DFT results

## W2Ni3Si Laves phase, (10-10)-oriented surface, 4.1 Å film
DFT-PBE results
surface energy: 2.80 J/m2

## HfZrCN [R3m], (11-20) surface, 6.5 Å film
MACE-MPA-0 (machine-learned potential) results
surface energy: 2.79 J/m2

## orthorhombic InGa2P3 [Imm2, #44], (010)-oriented surface, 17.7 Å film
DFT-PBEsol results
surface energy: 0.83 J/m2

## W2Mo [Cmme], (110) surface, 5.1 Å film
DFT (LDA) results
surface energy: 3.62 J/m2

## fluorite-type cobalt disilicide [Fm-3m, #225], (111)-oriented surface, 12.3 Å film
DFT-PBE results
remark: doubtful: it includes the strain energy of another functional's geometry
surface energy: 1.47 J/m2

## rutile germanium dioxide, (100)-oriented surface, 8.9 Å film
DFT-PBE results
surface energy: 0.82 J/m2

## orthorhombic Sc2Pt3Si2 [Pbam, #55], (010)-oriented surface, 4.3 Å film
MACE-MPA-0 (machine-learned potential) results
surface energy: 1.54 J/m2

## monoclinic ordered In0.25Ga0.75P [Cm, #8], (010)-oriented surface, 5.9 Å film
PBE+D3(BJ) results
remark: doubtful: it includes the strain energy of another functional's geometry
surface energy: 0.97 J/m2

## tetragonal VIr3 [I4/mmm, #139], (100)-oriented surface, 3.8 Å film
DFT (r2SCAN) results
remark: doubtful: it includes the strain energy of another functional's geometry
surface energy: 3.19 J/m2

## MgZnSe2 [R3m], (11-20) surface, 8.2 Å film
SevenNet-l3i5+D3(BJ) (machine-learned potential) results
surface energy: 0.61 J/m2

## orthorhombic tungsten diphosphide, (010)-oriented surface, 16.7 Å film
DFT (r2SCAN) results
surface energy: 1.54 J/m2

## wolframite-type scandium tantalate, (001)-oriented surface, 5.2 Å film
DFT-PBE results
surface energy: 1.13 J/m2